At the rVV10 level, C4H24Cl2N8NiO8S4 (P-1) shows a maximum local spin moment of 1.517 μB.

According to GAM, FeCu<sub>2</sub> (Fmmm, no. 69) ((001) plane strained biaxially by +1.5%, remaining dimensions unchanged) (remark: not the ground state) has an average DOS within approximately ±0.4 eV of the Fermi level of 1.208 states/eV per atom and a maximum local spin moment of 2.813 μB.

According to PBEsol, weberite-type La<sub>3</sub>NbO<sub>7</sub> (Pnma, no. 62) has a directionally averaged hole effective mass (harmonic mean) of 2.625 m_e.

At the M06-SX level, NaLi2LaP2 (P-3m1) shows a theoretical VBM–CBM gap of 1.31 eV.